Ge (Fd-3m) with Al on 1.85% of the Ge sites (8.1×10²⁰ cm⁻³), periodic array of neutral dopants, at the undoped r2SCAN lattice, no spin-orbit coupling, conduction band edge taken at L by DFT (r2SCAN) (remark: not checked against measurements) → Fermi level below the valence band edge 0.351 eV, Fermi level below the conduction band edge 0.788 eV
bimolecular surface reaction of IrCl(CO)3 and AlH3 adsorbates to Ir(CO)3 and AlH3Cl adsorbates on the (111) face of iridium by r2SCAN+rVV10//rev-vdW-DF2 (remark: the same calculation in rev-vdW-DF2 missed its lab check; a bond is so stretched that an adsorbate may be little more than its pieces; the barrier may be far too high, as the path may not begin at the reactant's lowest pose; no saddle, as the path falls straight to the products) → energy of the proposed path's top above the separately adsorbed reactants 0.78 eV
amorphous Si3N4 with 4.3 NH2 and 4.3 NH per nm², surface Si atom (bonded to 4 N, and to O of the adsorbate; 1.7 Å below the adsorbate-free surface's top heavy atom) beside intact adsorbed Hf(OMe)4, coverage 0.86 per nm² by r2SCAN on r2SCAN+rVV10 geometries (remark: one small patch, and a learned potential made the glass; the surface is metastable, as it has a lower form) → Bader charge of Si (ground state) 3.08 e, Bader charge of Si (with the core hole, counting its charge) 2.93 e
amorphous Al2O3 between W(110) electrodes with 6.2 more O per nm², O atom (bonded to 4 Al at 1.77 to 2.22 Å; 5.4 Å into the amorphous Al2O3 from the electrode's outer plane) in a stack by r2SCAN ΔSCF (remark: atoms' shifts narrowly missed their lab check; one small model of the interface; the stack has a lower, rebuilt form; the shift's zero is unsure by a few tenths of an eV) → core-level O 1s binding-energy shift (relative to the mean line 3 to 5.5 Å from the metal in the amorphous Al2O3) -0.10 eV
gas-phase reaction [Zr(NHMe)4]2 → 2 Zr(NHMe)4 by ωB97M(2)//PBE0-D3(BJ) (remark: not checked against measurements) → dissociation enthalpy at 298 K 174.0 kJ/mol
Si(001)-(2×1):H surface, apart from the reacting sites, reaction Si2H6(g) → SiH3* + SiH3* (dissociative adsorption) at the two atoms of one dimer (bare Ge and bare Ge), surface supercell of 2.36 nm² by rev-vdW-DF2//r2SCAN+rVV10 (remark: r2SCAN+rVV10 missed its lab check on barriers) → activation barrier (from the adsorbed state) 0.88 eV, transition-state energy (relative to the separated reactants) 0.50 eV, reverse barrier 2.45 eV, overall barrier (largest rise from any state to a later one) 0.88 eV
gas-phase reaction of Mo(C6H6)(CO)2 with NH3 giving the oxidative-addition product MoH(C6H6)(NH2)(CO)2 by ωB97X-D3(BJ) → N-H distance (broken bond, in the product) 3.61 Å, N-H Mayer bond order (broken bond, in the product) 0.00, Mo-N distance (new bond in the product) 2.13 Å, Mo-N Mayer bond order (new bond in the product) 1.00, Mo-H distance (new bond in the product) 1.71 Å, Mo-H Mayer bond order (new bond in the product) 0.81
bare α-Al2O3(0001), surface O atom (bonded to 3 Al, and to Mg of the adsorbate; 0.1 Å below the adsorbate-free surface's top heavy atom; one of 3 alike) beside intact adsorbed MgCp2, coverage 0.73 per nm² by HSE06 ΔSCF on r2SCAN+rVV10 geometries (remark: its lab check passed, but had no case like this; partly dissociated, with a bond stretched by over 18%) → core-level O 1s binding energy (from the vacuum level of the adsorbate-free surface, calibrated to one measured line) 535.48 eV, core-level O 1s binding-energy shift (relative to the substrate's own line) 0.25 eV
bare Co(0001), bis(cyclopentadienyl)cobalt adsorbed on a full inhibitor layer of aniline (bound by aniline → C6H6N* + ½ H2; 2.0 per nm²), less one molecule per cell,, 1.47 nm² cell by r2SCAN+rVV10 (remark: not checked against measurements) → molecular adsorption energy (negative if bound) -1.02 eV
tetragonal (P42/nmc) Hf0.5Zr0.5O2 with Eu on 18.8% of the cation sites and compensating vacancies on 4.69% of the O sites, stress-free, one quasi-random Hf13Zr13Eu6O61 cell by DFT (PBEsol) (remark: the same calculation in r2SCAN+rVV10 missed its lab check; the tetragonal cell is distorted, and is tetragonal only on average; nearer to cubic than to tetragonal) → mean static permittivity (at fixed strain) 31.2, lowest principal static permittivity (at fixed strain) 28.4, middle principal static permittivity (at fixed strain) 30.6, highest principal static permittivity (at fixed strain) 34.6
rearranged F-containing amorphous SiO2 after replacement of 2.8 O/nm² with 2 F each, cell area 1.45 nm² by r2SCAN+rVV10 (remark: one patch of a glass that a learned potential made) → number of broken back bonds in the cell 0.0
gas-phase reaction [Ga(NHtBu)3]2 → 2 Ga(NHtBu)3 by ωB97M(2)//PBE0-D3(BJ) (remark: not checked against measurements) → dissociation enthalpy at 298 K 163.1 kJ/mol